DFT results

| formula | space group | method | mean interband ε2 from 800 to 2500 nm |
|---|---|---|---|
| V$_2$Co$_2$Ir$_2$ZnAl | P$\bar{4}$m2 | DFT (r2SCAN) | 27 |
| InSn$_2$Te$_4$ | I$\bar{4}$2d | r2SCAN+rVV10 | 6.9 |
| Zr$_4$SnC$_3$ | P6$_3$/mmc | DFT (r2SCAN) | 26 |
| Th$_3$Ni$_2$B$_2$C$_3$ | I4/mmm | DFT (r2SCAN) | 15 |
| ScIrAl | P$\bar{6}$2m | DFT (r2SCAN) | 40 |
| Ru$_3$ZnAl$_4$ | P4/mmm | DFT (r2SCAN) | 33 |
| Ag$_9$In$_2$Sn | P4/mmm | DFT (r2SCAN) | 31 |
| Sc$_3$Ni$_4$P$_4$ | Immm | DFT (r2SCAN) | 22 |
| LaRuAl3 | P63/mmc | DFT (r2SCAN) | 29 |
| BaPd$_2$Pt | R$\bar{3}$m | DFT (r2SCAN) | 32 |
| TaPt$_5$Zn$_4$ | P4/mmm | DFT (r2SCAN) | 38 |
| Mg2IrIn3 | P63/mmc | DFT (r2SCAN) | 33 |
| EuMn$_2$P$_2$ | P$\bar{3}$m1 | DFT (r2SCAN) | 6.8 |
| IrAl6Ge2 | P-62m | DFT (r2SCAN) | 27 |
| Ca2LaMg5 | I4/mmm | DFT (r2SCAN) | 38 |
| AgAuZn | P6$_3$/mmc | DFT (r2SCAN) | 26 |
| La$_2$Ga$_3$ | Cmcm | DFT (r2SCAN) | 28 |
| Y$_6$InSe$_5$ | C2/m | r2SCAN+rVV10 | 11 |
| Cu3TeS4 | Pmn21 | DFT (r2SCAN) | 10 |
| niobium digermanide (NbGe$_2$) | P6$_2$22 | DFT (r2SCAN) | 24 |
| Pd4Cu3Zn2 | P-3m1 | DFT (r2SCAN) | 19 |
| Ca$_2$AgSb$_2$ | C2/m | r2SCAN+rVV10 | 17 |
| CrMnFeAl | R3m | DFT (r2SCAN) | 42 |
| Li8InO6 | R-3 | DFT (r2SCAN) | 2.8 |